VWMnFe3Al2 (01-15) surface [R3m], ISPIN = 1; r²SCAN; surface energy: 3.6 J/m2
ordered spinel Li2NiMn3O8 (210) surface; r²SCAN; surface energy: 1.6 J/m2
MoO3 (001) surface [P4/nmm]; r²SCAN (remark: may be polar); surface energy: 2.0 J/m2
SrHfN2 (001) surface [P4/nmm]; r²SCAN; surface energy: 0.9 J/m2
TcN (110) surface [Pm-3m]; r²SCAN; surface energy: 1.6 J/m2
CoNiSi2 (10-1) surface [P21/m], ISPIN = 1; r²SCAN; surface energy: 2.2 J/m2
CsK2Ag2H4I4F5 (001) surface [P-42m]; r²SCAN; surface energy: 0.3 J/m2
TiV47Ga15BC16 (010) surface [Pm]; r²SCAN; surface energy: 2.5 J/m2
GeMoO4 [Cmmm], (110) surface; r2SCAN+U; surface energy: 1.3 J/m2
cubic SrTiO3 (210) surface [Pm-3m]; r²SCAN; surface energy: 1.2 J/m2
TiF4 (121) surface [P1]; r2SCAN+U+rVV10 (remark: may be polar); surface energy: 0.3 J/m2
V4ZnSi7 (100) surface [C2/c]; r²SCAN; surface energy: 2.2 J/m2
ordered Cd0.5Zn1.5AsCl (001) surface [Pmc21]; r2SCAN+rVV10; surface energy: 0.3 J/m2
AlZr6Nb6N15 (001) surface [C2/m]; r²SCAN; surface energy: 1.0 J/m2
PdRuSbTe3 [Pca21], (110) surface; r2SCAN+rVV10; surface energy: 0.9 J/m2
Heusler Ru2VGa (110) surface; r2SCAN+rVV10; surface energy: 3.0 J/m2